{"formula": "W7Co", "sg": "Cmmm, orthorhombic", "xc": "MACE-MPA-0 (machine-learned potential)", "minimum optical phonon frequency ω_min at the Γ point (imaginary modes negative) [cm^-1]": 98.10}
{"formula": "ordered Hf0.75Ti0.25S2", "case": "sheet, biaxial strain ε∥ = -2%", "xc": "MACE-MPA-0+D3(BJ) (machine-learned potential)", "minimum optical phonon frequency ω_min at the Γ point (imaginary modes negative) [cm^-1]": 31.37}
{"formula": "CoPtNi6", "sg": "Pmm2, orthorhombic", "xc": "PET-OMat-S (machine-learned potential)", "minimum optical phonon frequency ω_min at the Γ point (imaginary modes negative) [cm^-1]": 119.8}
{"formula": "PbZn3S4", "sg": "P3m1, trigonal", "case": "at the lattice parameters of CdZn3S4", "xc": "MACE-MPA-0 (machine-learned potential)", "minimum optical phonon frequency ω_min at the Γ point (imaginary modes negative) [cm^-1]": -26.35}
{"formula": "CuAu-ordered CuInTe2", "xc": "rev-vdW-DF2", "minimum optical phonon frequency ω_min at the Γ point (imaginary modes negative) [cm^-1]": 40.01}
{"formula": "Li2PdGa", "sg": "F-43m, cubic", "xc": "SevenNet-l3i5 (machine-learned potential)", "minimum optical phonon frequency ω_min at the Γ point (imaginary modes negative) [cm^-1]": 118.5}
{"formula": "InAlSbAs", "sg": "Pmm2, orthorhombic", "xc": "r2SCAN meta-GGA", "minimum optical phonon frequency ω_min at the Γ point (imaginary modes negative) [cm^-1]": 63.18}
{"formula": "Na2NbAsO6", "sg": "R32, rhombohedral", "xc": "MACE-MPA-0+D3(BJ) (machine-learned potential)", "minimum optical phonon frequency ω_min at the Γ point (imaginary modes negative) [cm^-1]": -271.1}
{"formula": "ordered Hf0.5Zr0.5Se2", "case": "sheet", "xc": "PET-OMat-S (machine-learned potential)", "minimum optical phonon frequency ω_min at the Γ point (imaginary modes negative) [cm^-1]": 49.64}
{"formula": "Sn2ZrTiO6", "sg": "P4/mmm, tetragonal", "case": "at the lattice parameters of Pb2ZrTiO6", "xc": "SevenNet-l3i5 (machine-learned potential)", "minimum optical phonon frequency ω_min at the Γ point (imaginary modes negative) [cm^-1]": -265.3}
{"formula": "SrFeSiO2", "sg": "P4/mmm, tetragonal", "xc": "PET-OMat-S (machine-learned potential)", "minimum optical phonon frequency ω_min at the Γ point (imaginary modes negative) [cm^-1]": -156.3}
{"formula": "α-FeSi2", "xc": "GGA-PBEsol", "minimum optical phonon frequency ω_min at the Γ point (imaginary modes negative) [cm^-1]": 229.7}
{"formula": "BaTiIr6Si4", "sg": "P6/mmm", "xc": "MACE-MPA-0 (machine-learned potential)", "minimum optical phonon frequency ω_min at the Γ point (imaginary modes negative) [cm^-1]": -124.9}
{"formula": "ZrO2", "sg": "P42/nmc", "case": "+2% biaxial strain in the (110) plane", "expt.": "ZrO2 (tetragonal, P42/nmc): refractive index 2.05 (film, visible region, approximate); unstrained ZrO2 (tetragonal, P42/nmc): electronic permittivity 4.9 (orientation average)", "xc": "GGA-PBEsol", "minimum optical phonon frequency ω_min at the Γ point (imaginary modes negative) [cm^-1]": 73.36, "direction-averaged optical dielectric constant": 5.549, "static refractive index n(0) averaged over directions": 2.356}
{"formula": "MgZn2HgSe4", "sg": "Pmm2, orthorhombic", "xc": "GGA-PBE", "minimum optical phonon frequency ω_min at the Γ point (imaginary modes negative) [cm^-1]": 28.25}
{"formula": "InAlPSb", "sg": "P3m1", "case": "+2.25% biaxial strain in the (11-20) plane", "xc": "GGA-PBEsol", "minimum optical phonon frequency ω_min at the Γ point (imaginary modes negative) [cm^-1]": 50.07}